DFT results

BaMoAgP₃ (P4/mmm) was studied in DFT-r2SCAN, where its formation energy per atom equals -0.52 eV atom⁻¹. The (001) surface of As2Se3 (C2/m) was studied in r²SCAN+D4, where its surface formation energy equals 0.18 J/m^2.